First-principles data

Zr5In [Cmmm] was studied in MACE-MPA-0 (machine-learned potential), where its formation energy equals -0.2 eV per atom.
Within r2SCAN meta-GGA, Cu₄Ni₅SbSn₂ [No. 156] is found to have a formation energy of 0.0 eV per atom.